formula  space group  theory  minimum yttrium–silver bond distance d_min [Å]  shortest Y–Y bond length [Å]
Y3Ag2  P4/mmm  DFT-r2SCAN  3.12  3.62